DFT results

vdW-DF2 predicts that Cd3MnS3Se (P4/mmm) (remark: not the ground state) has a formation enthalpy of -0.72 eV/atom.
evGW0@PBEsol predicts that orthorhombic K₈NaLi₃P₄ (Imm2) has a calculated VBM–CBM gap of 1.24 eV.
HSE12 predicts that tetragonal InBi (P4/nmm) (+2.4% (110) biaxial strain) (remark: doubtful: the k-mesh, or the interpolation on it, may be too coarse) has an electronic density of states near the Fermi level (within about 0.2 eV) of 0.113 states/eV per atom.
vdW-DF-C09 predicts that monoclinic RhSeSO₈ (Cm) (2 GPa) has a maximum local spin moment of 0.505 μB.
AM05 predicts that Ru3MoN2 (P3m1) has a volume per atom of 11.0 Å³ per atom.
HSE06 predicts that NbCo2Sn (Fm-3m) has a net magnetic moment μ of 0.75 μB/atom. Experiment gives NbCo2Sn (Fm-3m) a saturation moment per atom of 0.172 μB.
PBEsol gives MoCrPt6 (P4/mmm) (+3% biaxial strain in the (100) plane) a volume per atom of 15.1 Å³ per atom.
HSE06 gives rhombohedral TlRbSn₂O₃ (R3̄m) a calculated density of 5.924 g/cm3, a nearest-neighbor distance averaged over all atoms of 2.335 Å, a cell length a of 6.085 Å, a cell length c of 15.09 Å and an average Tl-site bond length (6 nearest neighbors) of 3.067 Å.
HSE06 predicts that trigonal ScBi₄Se₇ (P3̄m1) has an electronic density of states near the Fermi level (within about 0.4 eV) of 0.416 states/eV per atom.
r2SCAN+rVV10 gives orthorhombic Hf₂ZrMoN₂ (Amm2) a formation enthalpy of -1.15 eV/atom.
r2SCAN predicts that Cu2MnHfS4 (I-42m) (+2% biaxial strain in the (010) plane) has a m_e* of 1.30 m0.
r2SCAN gives hexagonal TaNbPd₆ (P6̄m2) (+2% biaxial (112̄0) strain at constant perpendicular cell length) a nearest-neighbor distance averaged over all atoms of 2.743 Å, a shortest bond length from Pd to its first coordination sphere of 2.730 Å and a first-shell Pd bond distance (max.) of 2.875 Å.